GeVZr [P4/nmm, no. 129] | vdW-DF2 | near-Fermi-level density of states (DOS, window half-width ≈ 0.4 eV) 0.577 states/eV per atom